According to ωB97M-V//ωB97X-D3(BJ), the gas-phase dissociation TeCl(OtBu)⁻ → Te(OtBu)⁻ + Cl (remark: not checked against measurements) has an energy of dissociation at 0 K of 2.84 eV.
According to ωB97X-D3(BJ), the abstraction Ti(CH3)Cl3(g) + SiCl3(g) → Ti(CH3)Cl2(g) + SiCl4(g) has a Hirshfeld atomic charge of titanium in product 1 of 0.52 e, a r(Si–Cl) for the bond formed in the second product of 2.02 Å, a second-product Mayer bond order for the newly created Si–Cl bond of 1.25 and a Si Hirshfeld charge (product 2) of 0.34 e.
At the HSE06 on r2SCAN geometries level, an O atom (bonded to 3 Ga; 4.00 Å from the defect) at interstitial H (charge +1; as a hydroxyl; nearest metals Zn at 2.3 Å, Zn at 2.4 Å, Zn at 2.4 Å, Zn at 2.6 Å and Ga at 3.6 Å) in gallium zinc oxide (amorphous, 1 Ga per 1 Zn) (remark: such values missed their lab check; a learned potential made the glass) shows an electric quadrupole coupling constant C_Q of the O-17 nucleus of 5.00 MHz.
According to HISS, Au substituting for Hf (AuHf) in ordered Hf0.5Zr0.5O2 (space group #7) (spin magnetic moments of 1 and 0 μB in charge states -2 and -3, respectively) (remark: it has rearranged away from the named sites; such values missed their lab check) has a relaxation energy in charge state -2, from the equilibrium geometry of charge state -3 of 1.92 eV and a relaxation energy in charge state -3, from the equilibrium geometry of charge state -2 of 1.52 eV.
According to r2SCAN+rVV10, the band of the Si-H stretch of SiH bonded to three Si (2 modes per cell) at the reacting site after the step SiHCl3(g) → SiHCl2* + Cl* (at two neighbouring top atoms (bare Si and bare Si)) on Si(111) slab with H atoms on the remaining surface sites (1.2 nm² per periodic cell) (remark: the product may have lower forms) has an average bond length for the stretching mode of 1.489 Å and a Cartesian spring constant between the bonded atoms along the internuclear axis of 16.3 eV/Å².
According to HSE06-D3(BJ)//r2SCAN+rVV10, the etch step (*O)ZrF3 + HCl(g) → *OH + ZrClF3(g) (HCl breaking the last Zr-O back bond; once the site has reacted with 2 HF; Zr in place of the reacting Si atom; the site also has a dative bond to *OH) on single-silanol-terminated (101) surface of α-cristobalite SiO2 with a hydroxyl density of 4.9 nm⁻² (A_cell = 1.63 nm²) has a calculated Eg of the thin slab before reaction, surface states included of 7.63 eV, an energy of the highest occupied state of the initial slab, referenced to vacuum of -9.45 eV, an E_LUMO − E_vac of the slab before reaction of -1.83 eV, a calculated electronic gap of the thin product slab (surface states included, no gas-phase products present) of 7.64 eV, a slab HOMO energy vs. vacuum after reaction, with any gas-phase product removed of -9.08 eV and a slab LUMO energy vs. vacuum after reaction, with any gas-phase product removed of -1.45 eV.
At the r2SCAN+rVV10 level, a shorted capacitor of wurtzite Al0.67Sc0.33N (0001) between Ti-ended TiN(111) electrodes (8 cation planes thick, ordered alloy with zigzag chains of the rarer cation, rock-salt TiN strained to fit the film, abrupt single-domain model, polarized from bottom to top, with one added H atom in the layer of cation plane 6 from the bottom, one per 55 Å², neutral cell, planes counted from the interface that the polarization points away from) (remark: not checked against measurements; the electrode is strained by up to 5.6%) shows a polar cation–anion off-centring along the film normal in cation layer 7 of 0.59 Å and a polar cation–anion off-centring along the film normal in cation layer 8 of 0.63 Å.
At the rev-vdW-DF2//r2SCAN+rVV10 level, the etch step (*Ge)2(*GeH)Ge• + Cl2(g) → (*Ge)2(*GeH)GeCl + Cl(g) (the dangling bond taking Cl from Cl2) on (2×1) Ge(100) with one hydrogen atom chemisorbed on each atom of the surface dimers (A_cell = 1.28 nm²) (remark: not checked against measurements; without the halogen atom's spin-orbit coupling) shows a ΔE_ads prior to reaction (< 0 when bound) of -0.38 eV.
At the HSE06 level, the vacancy–Hf complex (VO–HfAl) in θ-alumina (space group #12) (charge 0, spin 1/2, on the Al site with 6 O at a mean 1.93 Å and the O site with 3 Al at a mean 1.79 Å, about Cs symmetry, nucleus: O with 3 Al at 1.74 to 1.87 Å, 3.34 Å from the atom with the most spin, mean of 2 alike) shows an oxygen-17 hyperfine interaction tensor eigenvalue closest to zero of -33.4 MHz, an intermediate-magnitude principal value of the ¹⁷O hyperfine tensor of -33.8 MHz, a ¹⁷O principal hyperfine coupling constant (largest in magnitude) of -46.0 MHz and a core correction A1c to the ¹⁷O Fermi-contact hyperfine coupling of 2.55 MHz.
At the B3LYP-D4/C-PCM level, the TS2 structure on the Sc–N cleavage pathway of Sc(OH)F(H2O)-NHSc(OH)2(H2O) (a molecular model of ScN) reacting with HCl in water (3 further explicit waters, etchant at 1 mol/L, its parts already together, a path on which the metal first binds the new group; at this point: Sc-N breaks and H transfer) shows a Sc–N(leaving group) distance of 2.853 Å and a magnitude of the imaginary wavenumber of 169 cm⁻¹.
At the r2SCAN level, Sc migration by the vacancy mechanism in Ta2AlC (space group P63/mmc) (starting from Sc on Al's site and a vacancy of Al, whose lowest pair has Sc moved to Ta's site) (remark: not checked against measurements; the host rearranges differently round the pair and the lone vacancy) shows a vacancy–solute binding energy, positive for attraction of 0.12 eV.
At the r2SCAN on HSE06 geometries level, the Mg–Be complex (MgSi–BeSi) in 4H-silicon carbide (4H polytype, charge 0, spin 1, on the hexagonal site of Si and the hexagonal site of Si, about C1 symmetry, nucleus: C with 1 Be at 1.79 Å, 2 Si at 1.85 to 1.86 Å and 1 Mg at 2.14 Å, 3.58 Å from the atom with the most spin) (remark: may be spin-contaminated; in a test radical the isotropic part was over 25% off the all-electron value) shows a carbon-13 contact hyperfine coupling of 20.2 MHz and a ¹³C anisotropic hyperfine parameter b (A∥ = a + 2b) of 13.5 MHz.
According to harmonic transition-state theory on optB88-vdW//rev-vdW-DF2, CH3C(CH2)NH2* → CH2C(CH2)NH2* + H* on the Al-terminated NiAl(100) surface (remark: the same calculation in rev-vdW-DF2 missed its lab check on barriers; a much lower path may exist) has a log10(kf/s⁻¹) at 200 °C of 0.3, a log10(kf/s⁻¹) at 300 °C of 2.6, a log10(kf/s⁻¹) at 400 °C of 4.2, a 300 °C reverse rate constant per site at unit coverages, log10(k/s⁻¹) of 2.4 and a log10 of the reactive sticking probability at 300 °C of 0.0.
At the r2SCAN-D4//ωB97X-D3(BJ) level, the gas-phase dissociative ionization e⁻ + Co(NH2)(iPr-amd) → Co(iPr-amd)⁺ + NH2 + 2 e⁻ (iPr-amd: N,N'-diisopropylacetamidinato) (remark: not checked against measurements) shows a 0 K thermochemical limit for the reaction of 9.35 eV.
According to r2SCAN+rVV10, a short-circuited IrO2(100)/HfO2(001)/IrO2(100) capacitor with O-terminated electrodes and monoclinic P21/c HfO2 (8 cation planes thick, clamped to the polar phase's lattice, twofold axis a along the polar phase's long axis, rutile IrO2 strained to fit the film, abrupt single-domain model) (remark: the same calculation in HSE06 missed its lab check; the electrode is strained by up to 5.1%; an electrode reconstructed) has a mean of the top- and bottom-electrode barrier heights for electrons of 2.72 eV and an average p-type Schottky barrier height of the two interfaces of 1.90 eV.
According to ωB97X-D3(BJ), the product complex of the gas-phase ligand exchange Nb(CH3O)5 + AlCl3 → Nb(CH3O)4Cl + Al(CH3O)Cl2 (singlet) has a r_Nb–O (bond cleaved in the reaction) of 2.16 Å, a Nb-O MBO (bond broken on reaction) of 0.38, a r_Al–Cl (bond cleaved in the reaction) of 3.52 Å, an Al-Cl MBO (bond broken on reaction) of 0.00, a r(Nb–Cl) for the bond made in the reaction of 2.42 Å and a Mayer bond index of the Nb-Cl bond that the reaction creates of 1.00.
At the HSE06 on r2SCAN geometries level, a Ga atom (bonded to 4 O; to 5 O without the defect; 2.86 Å from the defect) at interstitial H (charge -1; as H on metal; nearest metals Ga at 1.5 Å, Ga at 2.6 Å, Ga at 2.9 Å, In at 2.9 Å and Ga at 3.0 Å) in indium gallium oxide (amorphous, 1 In per 1 Ga) (remark: such values missed their lab check; a learned potential made the glass; usually not the lowest form at this charge; includes a lasting rearrangement of the glass) shows a ⁷¹Ga NMR quadrupolar coupling parameter C_Q of 14.9 MHz.
At the r2SCAN level, an O atom (bonded to 4 In; 3.25 Å from the defect) at an O vacancy holding two H (charge +2; as one H on metal and a hydroxyl; the missing O was bonded to 3 In; nearest metals In at 2.2 Å, In at 2.3 Å, In at 2.4 Å, In at 3.2 Å and In at 3.2 Å) in amorphous In2O3 (remark: such values missed their lab check; a learned potential made the glass) shows an electric quadrupole coupling constant C_Q of the O-17 nucleus of -2.95 MHz and an EFG asymmetry parameter η of 0.62.
According to r2SCAN+rVV10//rev-vdW-DF2, Al(CH3)ClI on η2-CuAl(001), Al/Cu termination, axes chosen so that b < c < a (remark: the same calculation in rev-vdW-DF2 missed its lab check) has an adsorption energy ΔE_ads (exothermic negative) of -2.31 eV and a formation energy referenced to solid Al and gas-phase CH4, HCl, HI and H2 of -3.73 eV.
According to HSE06 on r2SCAN geometries, rhombohedral InGaZnO4 (R3m) with Tl substituting for 11.1% of the Zn (1.4×10²¹ dopants per cm³) (crystal with separate Ga and Zn layers, neutral dopants in a periodic supercell, undoped r2SCAN lattice parameters, without SOC) (remark: not checked against measurements) has a penetration of the Fermi level into the conduction band of the impurity-free host with as many electrons in a uniform positive background of 1.374 eV.
According to HSE06, substitutional C on the Si site with added H near the Si3N4/Si(001) interface (3.8 angstroms inside the silicon from interface 1) (remark: one site in one model) has a spin-only total magnetic moment of the supercell, charge state 0 of 1 Bohr magnetons and a Hirshfeld spin on the main spin-bearing atom, Si, q = 0 of 0.23 Bohr magnetons.
According to r2SCAN with half a core hole, an O atom (neighbours Zn at 1.98 Å (which has 5 O), Zn at 1.99 Å (4 O), Zn at 2.04 Å (4 O), In at 2.05 Å (5 O)) in a-InGaZnO4 (low density, 5.53 g/cc) (pristine structure from quench run 8, 1 eV line broadening, absolute energy scale set by the measured peak of ZnO) (remark: not checked against measurements; a learned potential made the glass) has an O K-edge σ_abs at peak 1 of 3 of 0.97 Mb, an oxygen K-edge photoabsorption cross section at peak 2 of 3 of 1.36 Mb and a photoabsorption cross-section σ at the 3rd of 3 O K-edge peaks of 0.44 Mb.
According to PBEsol on HSE06 geometries, Nb on Zr's site next to interstitial H in monoclinic ZrO2 (space group P21/c) (charge -1, spin 1/2, about C1 symmetry, nucleus: Zr with 7 O at 2.07 to 2.27 Å, 3.53 Å from the atom with the most spin) (remark: not checked against measurements) has a ⁹¹Zr quadrupole coupling constant CQ of -19.2 MHz.
According to PBEsol, Zr at the coincidence interface of Cu(111) with Al-terminated α-Al2O3(0001) (one solute atom per 0.72 nm², matched at 13:4 surface cells, rotated by 13.9°, Al2O3 strained by -4.2% and -4.2%) (remark: the same calculation in r2SCAN missed its lab check; an idealized interface, with no sites tried inside the Al2O3; the cell's two interfaces act on each other across the thin layer; the fracture surfaces are metastable) has a change in Griffith work of interfacial separation per solute atom (Rice-Wang, negative if embrittling), solute on the copper fracture surface of 1.43 eV.
According to RPBE ΔSCF on r2SCAN+rVV10 geometries, a Cl atom (bonded to 3 Ir of the surface) of the adsorbed product of the step TiCl4 → TiCl3* + Cl* on pristine Ir(111) (coverage = 0.98/nm2) (remark: not checked against measurements; the product may have lower forms) has a ΔBE(Cl 2p3/2) vs. Cl bonded to Ti in TiCl4(g) (adsorbate-free surface work function Φ added) of -1.74 eV.
According to DD-PBE0 on HSE06 geometries, the H–Si complex (H_i–Si_Ga) in gallium phosphide (GaP) (charge +1, spin 1/2, about C3v symmetry, nucleus: Ga with 4 P at 2.34 to 2.35 Å, 2.34 Å from the atom with the most spin, mean of 3 alike) (remark: this charge is never the stable one) has a Voronoi spin population of the atom of 0.004 electrons.
According to rev-vdW-DF2, the reaction Al(acac)I* → Al(acac)* + I* on Al-terminated Ni2Al3(10-11) (acac: acetylacetonate) (remark: the saddle is mainly another motion than the bond's breaking) has a dTS(Al-I), breaking bond of 2.65 Å, a transition-state imaginary-mode wavenumber with immobile slab atoms, sign dropped of 15 cm⁻¹, a q_Bader(ads) at the TS of -1.95 e and a ZPVE correction to the forward barrier height of 0.02 eV.
At the r2SCAN level, cubic zinc-blende Zn0.67Mg0.33O with La substituted on 12.5% of the cation sites and 6.25% of the cation sites left vacant for charge compensation (zero pressure, one Zn23Mg16La6O48 SQS) (remark: not checked against measurements) shows a lattice constant a of 4.633 Å.
According to spin-polarized r2SCAN+rVV10 on geometries relaxed without spin, a shorted capacitor of polar (Pca21) Hf0.5Zr0.5O2 (001) between Ti-ended TiN(111) electrodes (8 cation planes thick, ordered alloy, rock-salt TiN strained to fit the film, abrupt single-domain model, polarization counted from cubic fluorite, with 1/6 O added for each outermost cation at its top interface, polarized away from the top interface) (remark: the same calculation in HSE06 missed its lab check; the film became distorted at an interface) has a φBn at the interface where P points from the electrode into the film of 0.84 eV and an electron barrier Φe at the interface with positive bound polarization charge of 0.40 eV.
According to HSE06, the H–H complex (H_i–H_i) in α-quartz germanium dioxide (charge +1, spin 1/2, about C1 symmetry, nucleus: O with 2 Ge at 1.75 to 1.79 Å, 1.79 Å from the atom with the most spin) (remark: this charge is never the stable one) has a p-orbital spin population in the atom's PAW sphere of 0.160 electrons.
According to PBEsol (partly with r2SCAN force constants) + T-matrix and Boltzmann transport, Ag substituting for Zn (AgZn) in zinc oxide (ZnO) (1×10²⁰ cm⁻³ of defects in the -1 charge state, neglecting phonon-carrier scattering) (remark: the same calculation in r2SCAN missed its lab check on dopants that give free carriers; the longest shear waves are probably too slow; rough, as an atom is too loosely held to be harmonic) has a mode-averaged phonon scattering rate at 0.5 THz due solely to defect-induced mass disorder of 0.0055 ns⁻¹ and a mode-averaged phonon scattering rate at 1 THz due solely to defect-induced mass disorder of 0.094 ns⁻¹.
At the HSE06 level, an O vacancy with 2 N in place of 2 O beside it near the interface of amorphous Al2O3 on amorphous SiO2 (1.2 Å into the a-Al2O3 from interface 1) (remark: one site in one model; the glass itself may hold the carrier; includes a wider rearrangement of the stack; an unsure charge correction; this method missed its lab check) shows a (-2/-4) charge transition level above the VBM of amorphous Al2O3 of 4.87 eV.